Crystal	Space group	Case	Theory	Remark	Result
a-Si3N4 with an areal density of 4.3 per nm² for NH2 and 4.3 per nm² for NH	-	aniline adsorbed, 1.16 nm² supercell	transition-state theory on HSE06-D3(BJ)//r²SCAN+rVV10	not checked against measurements; one patch of a glass that a learned potential made; the reference surface relaxed to a lower form; the slab has a lower form	Arrhenius activation energy Ea,des for desorption of the intact molecule, T = 250 °C 0.87 eV; common logarithm of k_des in s⁻¹ for the molecularly adsorbed species leaving intact at 150 °C 6.8; common logarithm of k_des in s⁻¹ for the molecularly adsorbed species leaving intact at 250 °C 8.8; common logarithm of k_des in s⁻¹ for the molecularly adsorbed species leaving intact at 350 °C 10.1; common logarithm of k_des in s⁻¹ for the molecularly adsorbed species leaving intact at 450 °C 11.0
monoclinic HfO2	-	S dopant on an O site (S_O), 4e site, 3 Hf + 1 O neighbors, mean distance 2.19 Å	r²SCAN with HSE06 band edges	a charge may not be stable; the host's gap may be too narrow; the carriers probably lie mostly on the host's atoms	(-2/0) charge transition level above the VBM 5.51 eV; (-2/0) charge transition level below the CBM 0.17 eV
the aqueous cleavage of the Si-Si bond of Si(SiH3)2(OH)-SiH3 (a cluster model of silicon) by HF	-	1 further explicit water, etchant at 1 mol/L, associative path	DLPNO-CCSD(T)/CBS//B3LYP-D4 plus ωB97M-V/SMD solvation	this method missed its lab check	free energy of the pre-reaction complex with respect to the isolated reactants at 25 °C 20.1 kJ mol⁻¹; ΔG at 25 °C from the separated reactants to the first transition state (Si–F bond formation with hydrogen transfer) 109.3 kJ mol⁻¹; Gibbs energy change from the separated reactants to the first intermediate (adduct) at 25 °C 72.6 kJ mol⁻¹; relative free energy of the bond-cleaved second intermediate bearing a new group on its center (25 °C, sum of isolated reactants set to zero) 144.8 kJ mol⁻¹; free energy of the H-transfer transition state TS3 relative to the isolated reactants at 25 °C 151.2 kJ mol⁻¹; Gibbs free energy of the product complex relative to the separated reactants at 25 °C -83.4 kJ mol⁻¹
pristine surface of amorphous InGaZnO4	-	N atom (bonded to 2 C and Zr, and to Zn of the surface) of intact adsorbed ZrCp(NMe2)3, coverage 0.86 × 10¹⁴ cm⁻²	HSE06 ΔSCF on r²SCAN+rVV10 geometries	its lab check passed, but had no case like this; one small patch, and a learned potential made the glass; at best metastable, as a reacted form is lower	BE(N 1s) relative to E_vac of the surface prior to adsorption (single-line experimental calibration) 404.30 eV
the aqueous equilibrium [Ga(C3H4N2)(H2O)5]³⁺ ⇌ [Ga(C3H4N2)(OH)(H2O)4]²⁺ + H⁺	-	ligand, in any protonation state: pyrazole	PBE0-D3(BJ)/SMD//B3LYP-D4 with no outer waters and a literature proton hydration energy	the same calculation in ωB97M-V/SMD missed its lab check; the method's mean absolute error on like measurements is 4.1 log units	pKa (25 °C) -1.9
YIr3	R-3m	r2SCAN structure	r²SCAN+SOC + Boltzmann transport with a constant mean free path	the same calculation in r2SCAN missed its lab check	apparent carrier concentration from the magnitude of the mean Hall coefficient at 295 K 3.49 ×10²² cm⁻³; μ_Hall/ℓ (T = 295 K, MFP ℓ in nm) 0.841 cm² V⁻¹ s⁻¹
fcc Ir	#225	substitutional Pt atom (Pt_Ir)	RPBE	the same calculation in PBEsol missed its lab check	diagonal component of the isotropic elastic dipole tensor, P11 = P22 = P33 (positive for lattice expansion) 2.4 eV
gas-phase reaction Co(CO)2(NO)(PMe3) → Co(CO)(NO)(PMe3) + CO	-	-	ωB97M(2)//PBE0-D3(BJ)	this method missed its lab check; the functionals disagree widely; far from the other functionals	bond-breaking enthalpy at 298 K 295.8 kJ mol⁻¹
a-InGaZnO (In:Ga:Zn = 4:1:1)	-	In atom (bonded to 5 O at 2.04 to 2.26 Å), defect-free quenched configuration #1	r²SCAN with semicore states	such values missed their lab check, which had only other elements; a learned potential made the glass	¹¹⁵In nuclear quadrupole coupling constant (C_Q) 252 MHz
Cl adsorbed on clean RuAl(110), coverage 16.0 nm⁻²	-	1.00 nm² surface cell	r²SCAN+rVV10	a rebuilt layer, which a real surface needn't reach; r2SCAN+rVV10's magnetism here may be an artefact	total number of ruptured back bonds in the cell 12
aqueous complexation of the [Cu(H2O)4]⁺ cation by the C7H5O2⁻ anion to produce [Cu(C7H5O2)(H2O)] + 3 H2O	-	ligand, in any protonation state: benzoate	r²SCAN-D4/SMD//B3LYP-D4 with 12 explicit outer waters	the same calculation in ωB97M-V/SMD missed its lab check; the method's mean absolute error on like measurements is 1.9 log units	binding constant expressed as log10 K at 25 °C 2.6
w-GaN:La with La at 16.7% of cation sites	-	(0001) film with εxx = εyy = +2% in the film plane, one Ga40La8N48 SQS supercell, all dipoles reversed together via the layered hexagonal structure	LDA	not checked against measurements	polarisation switching barrier 387.0 meV per formula unit; energy of the switched state relative to the initial state, with the dopant sites unchanged 7.2 meV per formula unit; half the switched polarization along c 113.8 μC/cm²
zinc blende GeSi	-	Re dopant on a Si site (Re_Si), ordered structure, -1 charge state, defect concentration 1×10²⁰ cm⁻³, electron-phonon scattering neglected	PBEsol (partly with r²SCAN force constants) + T-matrix and Boltzmann transport	the same calculation in r2SCAN missed its lab check on dopants that give free carriers; the real, disordered material conducts heat much less well	lattice thermal conductivity κL at 300 K for a boundary mean free path of 20 nm 6.99 W/m·K; lattice thermal conductivity κL at 300 K for a boundary mean free path of 100 nm 13.3 W/m·K; lattice thermal conductivity κL at 300 K for a boundary mean free path of 1000 nm 21.0 W/m·K
gaseous Ni(CO)2(N2)	-	name: dicarbonyl(dinitrogen)nickel	binary-encounter-Bethe (BEB) theory on Hartree-Fock orbitals with an ωB97M-V threshold	not checked against measurements; its ionization threshold is unsure; Hartree-Fock's electronic state may differ from DFT's	8 eV total electron ionisation (EI) cross-section 0.0103 Å²; 10 eV total electron ionisation (EI) cross-section 0.150 Å²; 12 eV total electron ionisation (EI) cross-section 0.401 Å²; 15 eV total electron ionisation (EI) cross-section 0.905 Å²; 20 eV total electron ionisation (EI) cross-section 2.18 Å²; 30 eV total electron ionisation (EI) cross-section 5.41 Å²
one Ti atom on free-standing pristine monolayer 1H-WSe2	-	-	rev-vdW-DF2 on r²SCAN+rVV10 geometries	not checked against measurements; the highest hop lies on one face, not in the crossing; assumes that the spin changes freely; a lower state that displaces an atom of the sheet isn't counted	Eb for penetration through the sheet, from the most stable site 0.73 eV
step with initial state cyclo[C(C(C)(CH3))CHCHC(CH2)CHCH]* and final state cyclo[C(C(C)(CH3))CHCC(CH2)CHCH]* + H* on Ru (0001)	-	-	optB88-vdW//rev-vdW-DF2	not checked against measurements	reaction energy for separately adsorbed reactants and products 0.43 eV
methylated amorphous SiO2 (a model of SiOCH), with 2.8 Si-CH3 and 1.4 OH per nm²	-	reaction O-H* + PH2(tBu) → O-PH(tBu)* + H2 (PH2(tBu) = (tert-butyl)phosphine), 1.45 nm² cell	r²SCAN+rVV10	this method missed its lab check on barriers; one patch of a glass that a learned potential made; the slab may have a lower form	reaction barrier from the adsorbed state 2.88 eV; ΔE‡ relative to the separated reactants 2.21 eV
wurtzite AlN with Zr on 6.25% of the cation sites and compensating vacancies on 2.08% of the cation sites	-	(0001) film at -3% biaxial strain, one quasi-random Al44Zr3N48 cell	LDA	the same calculation in r2SCAN+rVV10 missed its lab check	kt² 12.0 %
single Bi adatom on a free-standing pristine 1T-PtSe2 monolayer	-	-	RPBE on r²SCAN+rVV10 geometries	the same calculation in r2SCAN+rVV10 missed its lab check; may not be converged	−ΔE_ads at the most stable site, relative to the free atom 0.21 eV; energy of the transition state for crossing the sheet, with the free atom as zero 2.21 eV
unsupported 5-cation-layer ZrO2 (-111) slab cleaved from the monoclinic P21/c phase	-	each surface carrying 1 added NH3 per 44 Å²	r²SCAN+rVV10	the same calculation in HSE06 missed its lab check; sensitive to the arrangement of H; the k-mesh can miss a band edge	ionization energy from the bulk VBM averaged over both surfaces 5.68 eV
diamond-cubic Ge	#227	Ge vacancy (Va_Ge), at the measured lattice, charge -3, spin 1/2, about C1 symmetry, nucleus: Ge with 4 Ge at 2.46 to 2.52 Å, 5.63 Å from the atom with the most spin	HSE06	probably depends on the cell's size; sensitive to the k-mesh	Voronoi spin population of the atom 0.016 electrons; net s-electron spin within the atom's projector augmented-wave sphere 0.002 electrons; p-projected spin magnetization within the atom's PAW sphere 0.009 electrons
a-InGaZnO (In:Ga:Zn = 1:3:2)	-	Zn atom (bonded to 4 O at 1.89 to 2.07 Å), defect-free quenched configuration #1	LAK on r²SCAN geometries	such values missed their lab check; a learned potential made the glass	C_Q (e²qQ/h) of ⁶⁷Zn 22.3 MHz
Cu	#225	cleavage through a sheet of Pt on Cu sites in the (111) plane, platinum sheet concentration 4.52/nm², equivalent to 1 in every 4 primitive planar cells, neutral supercell, split at an interlayer distance of 2.06 Å	r2SCAN	-	decohesion stress at 0.25 Å opening without atomic relaxation 19.3 GPa; decohesion stress at 0.45 Å opening without atomic relaxation 22.3 GPa; decohesion stress at 0.65 Å opening without atomic relaxation 21.0 GPa; decohesion stress at 0.9 Å opening without atomic relaxation 17.2 GPa; decohesion stress at 1.4 Å opening without atomic relaxation 9.92 GPa; decohesion stress at 2.2 Å opening without atomic relaxation 3.64 GPa
SiI3CH3* on Si-terminated TiSi2(021) (C49 phase, cell with a < c < b)	-	-	rev-vdW-DF2	-	change in zero-point vibrational energy (ZPVE) upon adsorption 0 eV; net adsorbate charge (Bader partitioning of the electron density) -0.06 e; change in work function due to adsorption of one adsorbate per 1.36 nm² -0.35 eV; highest-frequency harmonic mode of the adsorbate 3030 cm^-1